DFT results

When monoclinic ordered CuAl0.5Ga0.5Br4 (space group C2, #5) is calculated with revM06 (remark: doubtful: it includes the strain energy of another functional's geometry), the alloy formation enthalpy from the I-4 parent compounds CuGaBr4 and CuAlBr4 is 0.096 meV per atom.